DFT results

With PBEsol on HSE06 geometries, we obtain for a Hf dopant on a Ga site in 3C-gallium phosphide (charge -1, spin 1, about C3v symmetry, nucleus: P with 3 Ga at 2.34 Å and 1 Hf at 2.49 Å, 2.49 Å from the atom with the most spin) (remark: the isotropic part lacks core polarization; in a test radical the isotropic part was over 25% off the all-electron value) an isotropic ³¹P hyperfine coupling constant of -24.8 MHz and a b(³¹P) (A∥ = a + 2b) of -0.62 MHz.